Calculated properties

Q: What does r2SCAN meta-GGA give for the (110) facet of tetragonal AlGa4Mn (space group I4/mcm, #140)?
A: The specific surface energy is 0.8 J/m^2.

Q: What does r2SCAN meta-GGA give for the (010) facet of orthorhombic InCl (space group Cmcm, #63)?
A: The specific surface energy is 0.1 J/m^2.

Q: What does r²SCAN+U give for the (011) facet of orthorhombic FeGd2SbO7 (space group Imma, #74) (remark: may be polar)?
A: The specific surface energy is 1.3 J/m^2.

Task: estimate the r2SCAN meta-GGA result for the (101) surface of Cu4GeS4 (space group P21/c).
Answer: specific surface energy 0.4 J/m^2

Task: estimate the r2SCAN meta-GGA result for the (0001) facet of hexagonal SnPd2Ba (space group P6_3/mmc, #194).
Answer: specific surface energy 0.8 J/m^2

Task: estimate the r2SCAN meta-GGA result for the (111) facet of cubic AlPdLi2 (space group F-43m, #216).
Answer: specific surface energy 0.8 J/m^2

Q: What does r2SCAN meta-GGA give for the (101) facet of monoclinic ordered CoGe0.5Si0.5 (space group P2_1, #4) (without spin polarization)?
A: The specific surface energy is 1.6 J/m^2.

Q: What does r2SCAN meta-GGA give for the (001) facet of orthorhombic Ac3SiS2 (space group Pmma, #51)?
A: The specific surface energy is 0.6 J/m^2.

Q: What does r2SCAN meta-GGA give for the (11-23) facet of hexagonal GaBe3Ti2 (space group P6_3/mmc, #194)?
A: The specific surface energy is 2.4 J/m^2.

Task: estimate the r2SCAN meta-GGA result for the (110) facet of tetragonal InNi2Hf2Sb (space group I-42d, #122) (without spin polarization).
Answer: specific surface energy 2.0 J/m^2

Task: estimate the r2SCAN meta-GGA result for the (10-11) surface of NbNi6Al (space group P63/mmc) (no spin).
Answer: specific surface energy 2.5 J/m^2

Task: estimate the r2SCAN meta-GGA result for the (10-1) facet of monoclinic V2MgO6 (space group C2/m, #12).
Answer: specific surface energy 0.6 J/m^2